r²SCAN gives Au impurity at the Σ9 (114)[1-10] symmetric tilt grain boundary in body-centered cubic Mo (solute coverage of one atom per 0.84 nm²) (remark: this method missed its lab check) a segregation energy at the preferred site with respect to the substitutional position in bulk Mo (negative = exothermic) of -1.33 eV.